First-principles data

[PBEsol with a finer k-mesh on r2SCAN+rVV10 geometries] Pca2_1 Hf₀.₅Zr₀.₅O₂(001) ferroelectric capacitor with W(001) electrodes under short-circuit boundary conditions, single-domain cation-ordered film of 8 cation layers, sharp interfaces, bcc W electrodes strained to the film lattice, P relative to cubic fluorite (remark: the same calculation in r2SCAN+rVV10 missed its lab check; the electrode is strained by up to 5.2%; includes any change in the interface's bonding): change in electron Schottky barrier height on polarization reversal (P away from minus toward the electrode) = -0.29 eV